Computed values

Crystal & Space group & System & Functional & Remark & Result & observed \\
\hline
Al2Ru3Si & Cmmm, No. 65 & - & MACE-MPA-0 (machine-learned potential) & - & bulk modulus 220 GPa & - \\
Zn4NaAs3 & R-3m, No. 166 & +1.6% uniaxial strain along [11-20] & DFT-HSE06 & - & calculated minimum direct band gap 0.696 eV; E_strained − E_unstrained 1.608 meV per atom; axial stress under uniaxial loading (tensile positive) 1.631 GPa & - \\
InCoMn2N & P4/mmm, No. 123 & -2% biaxial strain in the (001) plane & DFT-HSE06 & - & calculated VBM–CBM gap 0.0 eV & - \\
FeCr3 & Cmcm, No. 63 & - & PET-OMat-S (machine-learned potential) & - & bulk modulus 182 GPa & - \\
RhAuGeS4 & Imma, No. 74 & - & DFT (LDA) & - & calculated minimum direct band gap 0.665 eV & - \\
YScIn6 & P4/mmm & - & PET-MAD-S 1.6 (machine-learned potential) & - & bulk modulus 55 GPa & - \\
TaPt5 & P-62m & - & r2SCAN-L & - & E_f -0.5 eV/atom & - \\
Hf2AuAl & I4/mmm & - & rSCAN & - & volume 19 Å³ per atom & - \\
Hg4CdSeTe4 & Imm2, No. 44 & -1% biaxial strain in the (001) plane & DFT-r2SCAN & - & a-axis length 4.547 Å; b-axis lattice constant 22.71 Å; unit-cell parameter c 6.566 Å; calculated density 7.366 g/cm3; average nearest-neighbor distance 2.766 Å; distance from cadmium to the closest atom in its first coordination shell 2.688 Å & - \\
Pt6Mn5Fe & C2/m & - & DFT-PBEsol & doubtful & net spin moment 1.2 μB/atom & - \\
Ga4In3P3Sb4 & R3m, No. 160 & +1.5% uniaxial strain along [0001] & BEEF-vdW & - & volume 29 Å³ per atom & - \\
RuMnNb4 & Pmmn, No. 59 & - & DFT-r2SCAN & - & D(E) averaged from about 0.4 eV below to about 0.4 eV above E_F 0.630 states/eV per atom & - \\
C4H3FeO4P & Cc, No. 9 & - & r2SCAN+rVV10 & doubtful & electron effective mass 3.71 m_e & - \\
Co3FeHf2 & P6_3/mmc, No. 194 & - & HISS & - & net spin moment 1.1 μB/atom & - \\
Bi3InS6 & R3m & at 0.5 GPa & rev-vdW-DF2 & - & calculated VBM–CBM gap 0.7 eV & - \\
Ga2GeN & P63/mmc & - & DFT-PBEsol & - & E_f 0.1 eV/atom & - \\
AlAsSSe3 & P1 & - & PBEsol+D3(BJ) & - & electron effective mass 0.65 m_e & - \\
GeBiSbTe4 & Cm, No. 8 & - & DFT-HSE06 & - & calculated minimum direct band gap 0.549 eV & GeBiSbTe4 (trigonal, R-3m): band gap 0.2 eV \\
In2SnSTe2 & P3m1 & - & LDA (VWN) & - & calculated VBM–CBM gap 0.0 eV & - \\
L12 Co3V & - & +2.4% biaxial strain in the (001) plane & DFT-r2SCAN & - & calculated density 8.770 g/cm3; average nearest-neighbor distance 2.462 Å; distance from vanadium to the closest atom in its first coordination shell 2.462 Å; largest V–ligand distance in the first coordination shell 2.518 Å; out-of-plane strain ε_⊥ for the (001) orientation -2.173 % & - \\
Si2C3 & C2/m & - & DFT-r2SCAN & - & volume 10 Å³ per atom & - \\
Ga2Ru8TaZr5 & P2/m, No. 10 & +0.8% biaxial strain in the (100) plane & SevenNet-l3i5 (machine-learned potential) & - & volume 17 Å³ per atom & - \\
Cd3BeTe4 & P-4m2, No. 115 & - & DFT-r2SCAN & - & calculated density 5.579 g/cm3; average nearest-neighbor distance 2.716 Å; a-axis length 4.436 Å; unit-cell parameter c 12.96 Å; Cd-site bond length averaged over the 4 nearest neighbours 2.818 Å & - \\
hexagonal WO3 & P6/mmm & +1% biaxial strain in the (11-20) plane & LAK & - & electron effective mass 0.31 m_e & unstrained WO3 (P21/c): electron mass 0.9 m_e (298 K, approximate value) \\